ScAl7N8 (Cm), vanadium at the aluminum position, ordered compound, not a random alloy, Wyckoff site 2a, 4 × N at d_avg = 1.91 Å by HSE06 -> shortest V–N bond length, q = +2 1.78 angstrom, off-centre displacement of the V atom at charge +2 0.01 angstrom, shortest V–N bond length, q = +1 1.85 angstrom, off-centre displacement of the V atom at charge +1 0.06 angstrom, shortest V–N bond length, q = 0 1.93 angstrom, off-centre displacement of the V atom at charge 0 0.10 angstrom